First-principles data

EuMoO4Cl (P-1) was studied in r2SCAN shifted to the HSE06 gap, where its long-wavelength refractive index equals 2.02, its ε_∞ equals 4.08, its n(589 nm) equals 2.76, its long-wavelength refractive-index anisotropy equals 0.252, its refractive-index anisotropy at 589 nm equals 1.507 and its optical absorption edge at 1 μm⁻¹ (direct transitions only) equals 2.11 eV.

In2SiClF5 (No. 107) was studied in r2SCAN shifted to the HSE06 gap, where its long-wavelength refractive index equals 1.80, its ε_∞ equals 3.24, its n(589 nm) equals 1.86, its long-wavelength refractive-index anisotropy equals 0.027, its refractive-index anisotropy at 589 nm equals 0.026 and its Abbe coefficient equals 19.

Within r2SCAN shifted to the HSE06 gap, europium hafnate pyrochlore is found to have a long-wavelength refractive index of 2.01, an ε_∞ of 4.06, a n(589 nm) of 2.07, an Abbe coefficient of 19, an optical absorption edge at 1 μm⁻¹ (direct transitions only) of 3.19 eV and a calculated absorption onset relative to the band gap of 0.23 eV.

Within r2SCAN+rVV10 shifted to the HSE06 gap, K2HgCdBr6 (No. 146) is found to have a long-wavelength refractive index of 2.02, an ε_∞ of 4.07, a n(589 nm) of 2.19, a long-wavelength refractive-index anisotropy of 0.015, a refractive-index anisotropy at 589 nm of 0.036 and an optical absorption edge at 1 μm⁻¹ (direct transitions only) of 2.32 eV.